DFT results

* Al2B5N6P in R3m, +3% biaxial strain in the (0001) plane: HSE06 computed smallest valence-to-conduction band gap at the same k-point 2.246 eV, strain energy 26.87 meV per atom, average in-plane normal stress (+ tensile, − compressive) 17.07 GPa